Simulation summary

Formula	Case	Functional	Remark	Impurity segregation energy with respect to the substitutional position in bulk Cu (negative = attractive) [eV]
In at the Σ13 (320)[001] symmetric tilt grain boundary in fcc Cu	substituting on the most compressed Cu site, one solute atom per 0.69 nm²	r²SCAN	this method missed its lab check	0.06